DFT results

* monoclinic NiPZr₂ (#11), +1.6% (001) biaxial strain: DFT (PBE) longest distance from Zr to its first shell of neighbours 2.866 Å, strain normal to the (001) plane -1.401 %